α-cristobalite SiO2(101) with 4.9 single silanols per nm², reaction O-SbCl2* + H2O → O-SbCl(OH)* + HCl (co-reactant's ligand exchange; following O-H* + SbCl3 → O-SbCl2* + HCl; the grafted Sb is bonded to one O of the surface), 1.63 nm² cell | r2SCAN+rVV10 | zero-point correction to the adsorption energy before reaction: 0.11 eV | zero-point correction to the reaction energy (from the separated reactants to the separated products): -0.05 eV
Ge(100)-(2×1)-H with singly H-terminated dimer atoms, reaction Ge-H* + AlCl3 → Ge-AlCl2* + HCl (ligand exchange on a hydrogen-ended surface), lateral cell area of 1.28 nm² | r2SCAN+rVV10 | zero-point correction to the adsorption energy before reaction: 0.02 eV